Simulation summary

ZrGeSi (space group Cmcm) by DFT-r2SCAN => volume per atom 17.5 Å^3/atom
RbAsF6 (space group R-3) by DFT-r2SCAN => volume per atom 15.0 Å^3/atom